Calculated properties

compound & symmetry & theory & result \\
\hline
FeIrAl$_2$ & P4/mmm, No. 123 & r2SCAN & plasma energy 3.07 eV; Fermi-surface rms average of v$_F$ 5.65 ×10⁵ m/s; λ × ρ$_0$ 31.2 ×10⁻¹⁶ Ω m²; minimum plasma energy ħω_p 2.81 eV; largest principal plasma frequency 3.53 eV; resistivity–mean free path product along the best axis 25.2 ×10⁻¹⁶ Ω m² \\
CaLaGe$_2$ & Amm2, No. 38 & r2SCAN & C$_{11}$ 113 GPa; C$_{12}$ 40.1 GPa; C$_{13}$ 22.1 GPa; C$_{22}$ 113 GPa; C$_{23}$ 37.8 GPa; C$_{33}$ 115 GPa \\
TiNi4Rh & F-43m & r2SCAN & ratio of absorption cross-section to particle volume for a small sphere suspended in water at wavelengths of 400 to 700 nm 9.4 μm²/μm³; ratio of absorption cross-section to particle volume for a small sphere suspended in water at wavelengths of 700 to 1350 nm 3.2 μm²/μm³ \\
Sr$_6$RhZn & Amm2, No. 38 & r2SCAN & mean net atomic charge of Sr from Bader analysis 0.46 e; mean net atomic charge of Rh from Bader analysis -1.92 e; mean net atomic charge of Zn from Bader analysis -0.85 e \\
Cs$_3$MnI$_5$ & I4/mcm, No. 140 & r2SCAN+U+rVV10 & avg. spin mag. moment per Mn (own + induced) 5 μB \\
Rb$_2$PdCl$_3$F & Amm2, No. 38 & r2SCAN+rVV10 & m$_h$* along a 1.3 m_0; hole eff. mass (b direction) 43 m_0 \\
BaSnAsO & P63mc & r2SCAN+rVV10 & VLT (10 nm film) 48 %; bandwidth of hyperbolic dispersion 0.94 eV; absorptive part ε$_2$ of the interband dielectric function averaged from 800 to 2500 nm 0.00 \\
Nb$_2$OF$_8$ & P2/c, No. 13 & r2SCAN+rVV10 & E(VB) − E(VB−1) 0.00 eV \\